Computed values

formula, symmetry, case, method, result, experiment
BaScSn, P4/nmm, -, MACE-MPA-0 (machine-learned potential), "C44 16.76 GPa; isotropic Poisson ratio (VRH) 0.216; longitudinal sound speed in the polycrystalline material 2.970 km s⁻¹; speed of sound (shear waves, polycrystal) 1.788 km s⁻¹; ΘD (elastic) 180.3 K", -
KNa2ScBr6, R3, "neutral Na vacancy (site 2 of 2), 40-atom cell, from the pure elements", DFT-PBEsol, energy of formation 4.1 eV, -
AlNiPdHf, P-6m2, -, PET-OMat-S (machine-learned potential), V/N 16 Å³ per atom, -
chalcopyrite-type zinc silicon phosphide, -, -, DFT (r2SCAN), "C44 77.55 GPa; isotropic Poisson ratio (VRH) 0.236; longitudinal sound speed in the polycrystalline material 7.133 km s⁻¹; speed of sound (shear waves, polycrystal) 4.191 km s⁻¹; ΘD (elastic) 519.1 K", "Debye temperature 445 K (chalcopyrite, calorimetric, 0 K value, low-temperature specific heat)"